Simulation summary

We ran DD-PBE0 on HSE06 geometries on a Sn_Hf center in m-HfO₂ (charge +1, spin 1/2, about C1 symmetry) and found that its net spin on all the Hf atoms is -0.03 electrons, its net spin on all the O atoms is 1.04 electrons and its net spin on all the Sn atoms is -0.01 electrons.
When V_O-V_O in HfSiO₄ (I4₁/amd, tetragonal) (charge -1, spin 1/2, about C1 symmetry) is calculated with PBEsol on HSE06 geometries (remark: this charge is never the stable one), the net spin on all the Hf atoms is 0.51 electrons, the net spin on all the O atoms is 0.28 electrons and the net spin on all the Si atoms is 0.20 electrons.
We ran HSE06 hybrid DFT on an Oᵢ center in HfZrO₄ (Pc, monoclinic) (polar orthorhombic phase, Hf and Zr in alternate (001) planes, charge +1, spin 1/2, about C1 symmetry) (remark: this charge is never the stable one) and found that its net spin on all the Hf atoms is -0.01 electrons, its net spin on all the O atoms is 1.01 electrons and its net spin on all the Zr atoms is -0.01 electrons.